Calculated properties

We ran r²SCAN on Mn2SnS4 (1 1 0) (Cmmm) (terminated by half a layer of MnSn over 2 S) and found that its site-projected magnetic moment of the outermost Mn atoms is 3.97 μB.